DFT results

Calculations on gaseous RuH(CH2CHCHCH2)(SiHCl2)(CO)2 with ωB97X-D3(BJ) (remark: a species has a lower, rearranged form) yield an electric dipole moment of 3.83 D.